First-principles data

| compound | system | theory | remark | result |
|---|---|---|---|---|
| Si–N bond cleavage by OH⁻ at SiF2-NH in the SiF2NH(SiH2NH) ring (silicon nitride cluster model) in aqueous solution | 3 additional explicit water molecules, 1 M etchant, associative mechanism | PBE0-D3(BJ)/SMD//B3LYP-D4 | this method missed its lab check; the change with temperature is unreliable; ωB97M-V's Si-N barriers are far below those from measured etch rates | lg(k/s⁻¹) per bond from Eyring theory at 80 °C and c(etchant) = 1 mol/L 5.6 |
| reaction of SiHF2-SiH3 with H2O2/NH3 in water (Si-Si bond oxidation, silicon cluster model) | 1 mol dm⁻³ preassociated etchant, 3 further water molecules treated explicitly, oxidation in more than one elementary step | DLPNO-CCSD(T)/CBS//B3LYP-D4 plus ωB97M-V/SMD solvation | this method missed its lab check; the change with temperature is unreliable | log10 of the per-bond transition state theory rate in s⁻¹ at 80 °C with 1 M preformed etchant complex 5.9 |
| aqueous cleavage of the Si-O bond of Si(OH)3-OPO(OH)2 (a cluster model of phosphosilicate glass) by HF2⁻ with NH4⁺ | associative mechanism, 3 additional explicit waters, preformed etchant complex at 1 mol/L | ωB97M-V/C-PCM//B3LYP-D4 | this method missed its lab check; the change with temperature is unreliable | log10 of the per-bond transition state theory rate in s⁻¹ at 80 °C with 1 M preformed etchant complex 7.5 |
| the aqueous cleavage of the Si-O bond of Si(OH)3-OSi(NH2)3 (a cluster model of silicon oxynitride) by OH⁻ | 3 further explicit waters, etchant at 1 mol/L, associative path | r2SCAN-D4/SMD//B3LYP-D4 | this method missed its lab check; the change with temperature is unreliable | lg(k/s⁻¹) per bond from Eyring theory at 80 °C and c(etchant) = 1 mol/L 3.7 |
| the aqueous cleavage of the Zn-O bond of Zn(OH)(H2O)2-OZn(OH)(H2O)2 (a cluster model of an oxide of In, Ga, Zn or Sn, such as IGZO or ITO) by H3PO4 | 3 further explicit waters, etchant at 1 mol/L, a path on which the metal first binds the new group | PBE0-D3(BJ)/SMD//B3LYP-D4 | this method missed its lab check; the change with temperature is unreliable; the metal has fewer neighbors than in many solids, so may react far more easily than its film; the metal may hold too few waters; ωB97M-V's barriers on metals are below measured ones; forms with a further bridge, which can be much lower, were left out | lg(k/s⁻¹) per bond from Eyring theory at 80 °C and c(etchant) = 1 mol/L 8.5; lg(k/s⁻¹) per bond from Eyring theory at 160 °C and c(etchant) = 1 mol/L 9.4 |
| Si-N bond breaking by acid hydrolysis (H3O⁺ in water, Si3N4 cluster model SiF3-N(SiH3)2) | no additional explicit waters, 1 M etchant, associative pathway | PBE0-D3(BJ)/SMD//B3LYP-D4 | this method missed its lab check; the change with temperature is unreliable; with so few waters the barrier may be far off; ωB97M-V's Si-N barriers are far below those from measured etch rates | lg(k/s⁻¹) per bond from Eyring theory at 80 °C and c(etchant) = 1 mol/L -2.3; lg(k/s⁻¹) per bond from Eyring theory at 160 °C and c(etchant) = 1 mol/L -0.6 |
| aqueous-phase scission of the silicon–germanium bond in SiF3-Ge(SiH3)3 (a molecular model for SiGe) by HF | 3 additional explicit water molecules, 1 M etchant, associative mechanism | PBE0-D3(BJ)/SMD//B3LYP-D4 | this method missed its lab check; the change with temperature is unreliable; B3LYP-D4 and ωB97M-V disagree, so the saddle may be misplaced; ωB97M-V's barriers for Ge and SiGe are far above those from measured etch rates | lg(k/s⁻¹) per bond from Eyring theory at 80 °C and c(etchant) = 1 mol/L 1.8 |
| the aqueous cleavage of the Si-Ge bond of SiF3-Ge(GeH3)3 (a cluster model of SiGe) by HF | 3 further explicit waters, etchant at 1 mol/L, associative path | r2SCAN-D4/SMD//B3LYP-D4 | this method missed its lab check; the change with temperature is unreliable; B3LYP-D4 and ωB97M-V disagree, so the saddle may be misplaced; a lower path may exist; ωB97M-V's barriers for Ge and SiGe are far above those from measured etch rates | lg(k/s⁻¹) per bond from Eyring theory at 80 °C and c(etchant) = 1 mol/L 2.0 |
| aqueous cleavage of the Si-C bond of SiF3-CH=CH2 (a cluster model of a low-k film, as made or after a plasma) by HF | 3 additional explicit water molecules, 1 M etchant, associative mechanism | DLPNO-CCSD(T)/CBS//B3LYP-D4 plus ωB97M-V/SMD solvation | this method missed its lab check; the change with temperature is unreliable | lg(k/s⁻¹) per bond from Eyring theory at 80 °C and c(etchant) = 1 mol/L -6.2 |
| acid hydrolysis of the Si–O bond in SiF3-OSn(OH)3 (tin silicate cluster model) with H3O⁺ in aqueous solution | 3 additional explicit water molecules, 1 M etchant, associative mechanism | PBE0-D3(BJ)/SMD//B3LYP-D4 | this method missed its lab check; the change with temperature is unreliable; a structure keeps a stray imaginary mode; the metal has fewer neighbors than in many solids, so may react far more easily than its film; the metal may hold too few waters; forms with a further bridge, which can be much lower, were left out | lg(k/s⁻¹) per bond from Eyring theory at 80 °C and c(etchant) = 1 mol/L 6.6; lg(k/s⁻¹) per bond from Eyring theory at 160 °C and c(etchant) = 1 mol/L 6.7 |
| aqueous-phase OH⁻ attack cleaving the Zr–N linkage of the ZrF3-NH2 cluster representing an oxidized zirconium nitride surface | explicit solvation by 3 extra waters, 1 molar etchant, hydrolytic mechanism | PBE0-D3(BJ)/SMD//B3LYP-D4 | this method missed its lab check; the change with temperature is unreliable; the metal has fewer neighbors than in many solids, so may react far more easily than its film; the metal may hold too few waters; ωB97M-V's barriers on metals are below measured ones | lg(k/s⁻¹) per bond from Eyring theory at 80 °C and c(etchant) = 1 mol/L 6.2 |
| H3PO4-assisted attack of water on SiF3-OAl(OH)2(H2O) (a cluster representing aluminum silicate) that breaks the Si–O bond in aqueous solution | 3 additional explicit water molecules, 1 M etchant, associative mechanism | ωB97M-V/C-PCM//B3LYP-D4 | this method missed its lab check; the change with temperature is unreliable; the metal has fewer neighbors than in many solids, so may react far more easily than its film; the metal may hold too few waters; forms with a further bridge, which can be much lower, were left out | lg(k/s⁻¹) per bond from Eyring theory at 80 °C and c(etchant) = 1 mol/L 4.3; lg(k/s⁻¹) per bond from Eyring theory at 160 °C and c(etchant) = 1 mol/L 5.4 |
| Si–Ge bond cleavage in Si(OH)F2-GeH3 (a cluster model of SiGe) by OH⁻ in aqueous solution | 3 additional explicit water molecules, 1 M etchant, associative mechanism | r2SCAN-D4/SMD//B3LYP-D4 | this method missed its lab check; the change with temperature is unreliable; ωB97M-V's barriers for Ge and SiGe are far above those from measured etch rates | lg(k/s⁻¹) per bond from Eyring theory at 80 °C and c(etchant) = 1 mol/L 6.2 |
| Ge–Si bond scission in aqueous GeH(SiH3)(OH)-SiH3, a molecular model of SiGe, by H2O with the aid of NH3 | 3 additional explicit water molecules, 1 M etchant, associative mechanism | LC-ωPBE-D3(BJ)/SMD//B3LYP-D4 | this method missed its lab check; the change with temperature is unreliable; ωB97M-V's barriers for Ge and SiGe are far above those from measured etch rates | lg(k/s⁻¹) per bond from Eyring theory at 80 °C and c(etchant) = 1 mol/L -8.3 |
| Hf silicate Hf-O scission by OH⁻ (Hf(OSiH3)2(OH)-OSiH3 cluster, aqueous phase) | explicit solvation by 3 extra waters, 1 molar etchant, hydrolytic mechanism | r2SCAN-D4/SMD//B3LYP-D4 | this method missed its lab check; the change with temperature is unreliable; the metal has fewer neighbors than in many solids, so may react far more easily than its film; the metal may hold too few waters; ωB97M-V's barriers on metals are below measured ones; forms with a further bridge, which can be much lower, were left out | lg(k/s⁻¹) per bond from Eyring theory at 80 °C and c(etchant) = 1 mol/L 4.1 |
| the aqueous cleavage of the Si-N bond of Si(NH2)3-NH2 (a cluster model of silicon nitride) by HF | no further explicit waters, etchant at 1 mol/L, associative path | r2SCAN-D4/SMD//B3LYP-D4 | this method missed its lab check; the change with temperature is unreliable; ωB97M-V's Si-N barriers are far below those from measured etch rates | lg(k/s⁻¹) per bond from Eyring theory at 80 °C and c(etchant) = 1 mol/L 7.0 |
| the aqueous cleavage of the Hf-N bond of HfF3-NH2 (a cluster model of the oxidised surface of a nitride of Hf) by HF | 3 further explicit waters, etchant at 1 mol/L, a path on which the metal first binds the new group | r2SCAN-D4/SMD//B3LYP-D4 | this method missed its lab check; the change with temperature is unreliable; the metal has fewer neighbors than in many solids, so may react far more easily than its film; the metal may hold too few waters; ωB97M-V's barriers on metals are below measured ones | lg(k/s⁻¹) per bond from Eyring theory at 80 °C and c(etchant) = 1 mol/L 6.0 |
| aqueous-phase reaction SiF3-SiF3 + HF2⁻ (Si–Si cleavage, Si cluster model) | 3 additional explicit water molecules, 1 M etchant, associative mechanism | ωB97M-V/C-PCM//B3LYP-D4 | this method missed its lab check; the change with temperature is unreliable | lg(k/s⁻¹) per bond from Eyring theory at 80 °C and c(etchant) = 1 mol/L 8.0 |